DFT results

| Compound | Symmetry | System | Theory | Remark | Relaxation volume ΔV_rel [Å3] |
|---|---|---|---|---|---|
| RhSi | #62 | Ar in an interstitial position, most stable site, Ar takes a site of Si and pushes that atom out, Ar next to 4 Rh and 3 Si, host Si displaced off the lattice sites | DFT (r2SCAN) | rough, from a coarse k-mesh | 25.3 |